Computed values

Compound; System; Functional; Central Si atomic charge (IAO) [e]; Leaving Si atom charge (IAO) [e]
second transition state in the aqueous cleavage of the Si-Si bond of SiH2(OH)-Si(SiH3)2GeH3 (a cluster model of SiGe) by water; "3 further explicit waters, in pure water, direct path with no adduct; at this point: H transfer"; ωB97M-V/SMD//B3LYP-D4; 1.38; -0.38
second transition state in the aqueous cleavage of the Si-Si bond of Si(OSiH3)2(SiH3)-SiH3 (a cluster model of silicon under its native oxide) by water; "3 further explicit waters, in pure water, direct path with no adduct; at this point: 3 H transfers"; ωB97M-V/SMD//B3LYP-D4; 1.50; -0.09
third intermediate in the aqueous cleavage of the Si-Si bond of Si(SiH3)F2-SiH3 (a cluster model of silicon) by HF2⁻ with NH4⁺; "3 further explicit waters, etchant at 1 mol/L, its parts already together, associative path; at this point: with the bond broken and a new group on the center"; ωB97M-V/SMD//B3LYP-D4; 1.67; -0.27
the third transition state in the aqueous cleavage of the Si-Si bond of Si(OH)2-Si on an edge of a ten-atom cage cut from silicon and capped with H, as on a (100) face (a cluster model of silicon) by OH⁻; "3 further explicit waters, etchant at 1 mol/L, associative path; at this point: H transfer"; ωB97M-V/SMD//B3LYP-D4; 1.57; -0.18